Simulation summary

Task: estimate the r2SCAN+rVV10 result for NaScTe4 [P4/nbm].
Answer: theoretical least direct gap 0.81 eV and theoretical band gap with spin-orbit coupling 0.00 eV

Task: estimate the DFT (r2SCAN) result for HfIrPtZn [I-4m2, #119].
Answer: permittivity at 633 nm (ε1) 11 and permittivity at 633 nm (ε2) 19

Q: What does r2SCAN+U+rVV10 give for KAg2VCl6 [R3, #146]?
A: The formation energy is -1.26 eV/atom.

Task: estimate the DFT (r2SCAN) result for Mg5Pt6Sn [Cmmm].
Answer: elastic constant (C11) 222 GPa, elastic constant (C12) 104 GPa, elastic constant (C13) 113 GPa, elastic constant (C22) 222 GPa, elastic constant (C23) 114 GPa and elastic constant (C33) 195 GPa

Task: estimate the r2SCAN+rVV10 result for K2CeScS4 [P2/m].
Answer: volume 25.4 Å³/atom

Q: What does DFT (r2SCAN) give for Ti2Rh5Ir [Pbam]?
A: The permittivity at 633 nm (ε1) is 3.4 and the permittivity at 633 nm (ε2) is 45.

Q: What does r2SCAN+rVV10 give for Ba2BiSb2 [P4/mbm, #127]?
A: The resistivity times mean free path along worst axis is 35.4 ×10⁻¹⁶ Ω m².

Task: estimate the r2SCAN+rVV10 result for K2GeTe4 [P21/c].
Answer: electrons per atom (filled shells, K 3p) 6.0, band centre from the valence band top (filled shells, K 3p) -13.69 eV, electrons per atom (filled shells, Ge 4s) 1.4, band centre from the valence band top (filled shells, Ge 4s) -9.00 eV, electrons per atom (filled shells, Ge 4p) 2.5 and electrons per atom (filled shells, Te 5s) 1.8

Q: What does r2SCAN+U give for NaAlVF6 [P-31c, #163]?
A: The volume is 12.2 Å³/atom.

Q: What does DFT (r2SCAN) give for MgCdS2 [R-3m, #166]?
A: The electrons per atom (filled shells, Cd 4d) is 10, the band centre from the valence band top (filled shells, Cd 4d) is -7.69 eV, the electrons per atom (filled shells, S 3p) is 5.4 and the band centre from the valence band top (filled shells, S 3p) is -2.05 eV.

Task: estimate the r2SCAN+rVV10 result for LaAuSb [P3m1, #156].
Answer: states at Fermi level with spin-orbit coupling 0.57 per eV per atom

Q: What does DFT (r2SCAN) give for Mg2NiRhP2 [Ibam, #72]?
A: The volume is 14.8 Å³/atom.

Task: estimate the r2SCAN+rVV10 result for Na2InAlS4 [I-4, #82].
Answer: mean Bader charge (Na) 0.86 e, mean Bader charge (In) 1.35 e, mean Bader charge (Al) 2.35 e and mean Bader charge (S) -1.36 e

Q: What does DFT (r2SCAN) give for CoZnSn [Cmcm]?
A: The nearest neighbours (Co–Zn) is 2.47 Å and the nearest neighbours (Co–Sn) is 2.66 Å.

Q: What does DFT (r2SCAN) give for GaAl2(PO4)3 [C2, #5]?
A: The mean Bader charge (Ga) is 2.08 e, the mean Bader charge (Al) is 2.60 e, the mean Bader charge (P) is 3.93 e and the mean Bader charge (O) is -1.59 e.

Task: estimate the DFT (r2SCAN) result for BaPdAl [P213, #198].
Answer: colour CIELAB (L*) 79, colour CIELAB (a*) -3, colour CIELAB (b*) 10 and colour CIELAB (C*) 10

Q: What does DFT (r2SCAN) give for Mg3Cu2Ga9 [Immm, #71]?
A: The interband ε2 (0.5 eV) is 63, the interband ε2 (0.75 eV) is 67, the interband ε2 (1 eV) is 67, the interband ε2 (1.25 eV) is 49, the interband ε2 (1.5 eV) is 47 and the interband ε2 (2 eV) is 35.

Q: What does DFT (r2SCAN) give for Ca3Ga2Al3 [P63/mmc, #194]?
A: The absorption of a small sphere in water (400 to 700 nm) is 16 μm²/μm³ and the absorption of a small sphere in water (700 to 1350 nm) is 4.9 μm²/μm³.

Q: What does DFT (r2SCAN) give for Sr2Au4GaSi3 [P-4m2, #115]?
A: The states at the Fermi level is 0.37 per eV per atom.

Task: estimate the r2SCAN+U result for CuNi2O4 [Fd-3m, #227].
Answer: magnetic moment 0.14 μB/atom

Task: estimate the DFT (r2SCAN) result for Ti4InGeN2 [P-6m2].
Answer: formation energy -1.25 eV/atom

Task: estimate the DFT (r2SCAN) result for Y4MgCu3 [Pmmm].
Answer: states at the Fermi level per eV per atom of its element (Y 4d) 0.86 and states at the Fermi level per eV per atom of its element (Cu 3d) 0.090

Q: What does DFT (r2SCAN) give for HfAuZn2 [P4/mmm]?
A: The mean Bader charge (Hf) is 1.62 e, the mean Bader charge (Au) is -1.35 e and the mean Bader charge (Zn) is -0.14 e.

Task: estimate the DFT (r2SCAN) result for La3CuGa [P21/m, #11].
Answer: quadrupole coupling size (Ga) 5.95 MHz and highest NQR line (Ga) 3.16 MHz